gas-phase dissociative ionization e⁻ + Mo(O)Me → MoO + CH3⁺ + 2 e⁻; B2GP-PLYP-D3(BJ)//ωB97X-D3(BJ) (remark: not checked against measurements); thermochemical onset at 0 K: 12.66 eV